DFT results

At the r²SCAN ΔSCF on r²SCAN+rVV10 geometries level, a surface Ga atom (bonded to 4 O, and to N of the adsorbate; 1.9 Å below the adsorbate-free surface's top heavy atom) beside intact adsorbed SiH(NMe2)3 on clean a-InGaZnO4 slab (surface coverage 0.86 nm⁻²) (remark: its lab check passed, but had no case like this; one small patch, and a learned potential made the glass; its calibration, in a metal, may not carry over; at best metastable, as a reacted form is lower; a bond of the surface opens) shows a core-level Ga 2p3/2 binding energy (from the vacuum level of the adsorbate-free surface, calibrated to one measured line) of 1122.95 eV.